Q: What does PET-MAD-S 1.6 (machine-learned potential) give for HgBaF₄ (R-3m)?
A: The isotropic shear modulus μ (Hill approximation) is 9.29 GPa, the isotropic Young's modulus in the Voigt–Reuss–Hill (VRH) scheme is 26.71 GPa, the c11 is 77.88 GPa, the c12 is 72.92 GPa, the c13 is 59.73 GPa and the c33 is 104.5 GPa.

Q: What does SevenNet-0 (machine-learned potential) give for Al4Ga2PNAs4 (C222)?
A: The isotropic shear modulus μ (Hill approximation) is 27.08 GPa and the isotropic Young's modulus in the Voigt–Reuss–Hill (VRH) scheme is 72.46 GPa.

Task: estimate the PBE result for wurtzite indium monoantimonide (remark: doubtful).
Answer: isotropic shear modulus μ (Hill approximation) 18.40 GPa, isotropic Young's modulus in the Voigt–Reuss–Hill (VRH) scheme 47.51 GPa, c11 63.81 GPa, c12 29.78 GPa, c13 18.91 GPa and c33 77.82 GPa
As measured, InSb (zincblende, F-43m) has a shear modulus of 24.2 GPa (isotropic polycrystal average) and a Young's modulus of 61.9 GPa (isotropic polycrystal average).

Q: What does MACE-MPA-0 (machine-learned potential) give for InNa₅Ge₂ (P2₁/m)?
A: The isotropic shear modulus μ (Hill approximation) is 9.86 GPa, the isotropic Young's modulus in the Voigt–Reuss–Hill (VRH) scheme is 25.16 GPa, the Poisson's ratio from the Hill-averaged bulk and shear moduli is 0.276, the longitudinal wave speed c_L in a polycrystal is 3.407 km s⁻¹, the transverse elastic wave velocity in the polycrystal is 1.895 km s⁻¹ and the θ_D from elastic constants is 206.0 K.